Calculations on neutral antisite sulfur on the carbon sublattice (S_{C}) (2-fold site) in H₈CdC₄N₆S₄ in No. 2 (relative to the pure elements, supercell of 46 atoms) with r2SCAN+D3(BJ) yield a defect formation energy of 1.07 eV.
With LDA, we obtain for neutral antisite selenium on the platinum sublattice (Se_{Pt}) (next to 3 S and 3 Se) in TiPt₂S₃Se₃ in No. 8 (relative to the pure elements, supercell of 27 atoms) (remark: doubtful: it includes the strain energy of another functional's geometry) a defect formation energy of 1.56 eV.
With PBEsol, we obtain for a neutral interstitial nitrogen atom (Nᵢ) in YPdAl₅ in No. 123 (relative to the pure elements, supercell of 28 atoms) a defect formation energy of -0.95 eV.
With r2SCAN, we obtain for a neutral oxygen vacancy (V_{O}) (site 6 of 7) in Sr₃LaTaAl₃O₁₂ in No. 38 (relative to the pure elements, supercell of 40 atoms) a defect formation energy of 0.30 eV.
With r2SCAN+rVV10, we obtain for a neutral zinc vacancy (V_{Zn}) in CaZn₄Si₃ in No. 123 (relative to the pure elements, supercell of 32 atoms) a defect formation energy of 0.44 eV.
Calculations on a neutral Cd interstitial in Cd7HgS6Te2 in P3m1 (48-atom cell, from the pure elements) with optB88-vdW (remark: doubtful: it includes the strain energy of another functional's geometry) yield a defect formation energy of 1.78 eV.
Calculations on a neutral B interstitial in SrMg8Ir4 in I4/mmm (52-atom cell, from the pure elements) with r2SCAN (remark: doubtful: the cells may differ in a second way, such as a distortion that only some of them made, so their differences needn't come from the stated change) yield a defect formation energy of 0.22 eV.
With PBEsol, we obtain for a neutral platinum vacancy (Vac_{Pt}) in VPt₂Pd₆ in No. 69 (relative to the pure elements, supercell of 27 atoms) a defect formation energy of 1.48 eV.